First-principles data

[r²SCAN] Hg8SeTe7 [Pmm2, orthorhombic], +2.4% biaxial strain in (001), no Poisson relaxation: ΔE vs. the undeformed cell = 10.02 meV atom⁻¹, mean in-plane stress σ∥ (positive = tensile) = 1.844 GPa
[r2SCAN+rVV10] Nb2ReSe8W [Pmm2, orthorhombic]: net magnetic moment μ = 0.1 μ_B/atom